[PET-OMat-S (machine-learned potential)] YTi₄Mn₅ [P4/mmm]: average volume per atom = 14.8 Å^3/atom
[HSE06 hybrid DFT] ScInPbCl₆ [P312], +1% uniaxial strain along [0001]: average volume per atom = 33.3 Å^3/atom
[SCAN] GaAl₄As₄Sb [I4̄m2]: average volume per atom = 24.0 Å^3/atom
[rVV10] Kr [P6₃/mmc], at 8 GPa: average volume per atom = 28.4 Å^3/atom
[DFT (PBEsol)] CoPdZrSi₂ [F222], F222 order: average volume per atom = 14.3 Å^3/atom
[r2SCAN meta-GGA] Zn₂Sb₂O₇ [C2/m], +1.2% uniaxial strain along [001]: average volume per atom = 14.3 Å^3/atom
[r2SCAN+rVV10] PbSnS₂ [Amm2]: average volume per atom = 24.7 Å^3/atom
[PET-OMat-S (machine-learned potential)] In₆GaAs₆Sb [R3m], +3.6% biaxial strain in the (0001) plane: average volume per atom = 31.4 Å^3/atom